First-principles data

## GdNpRu2 (P4/mmm)
r2SCAN results
site-projected magnetic moment of Gd: 7.20 Bohr magnetons
site-projected magnetic moment of Np: 3.10 Bohr magnetons
site-projected magnetic moment of Ru: -0.61 Bohr magnetons

## Sr₃CaPa₂P₆ (C2/m, no. 12)
r2SCAN+rVV10 results
volume: 25.9 Å^3/atom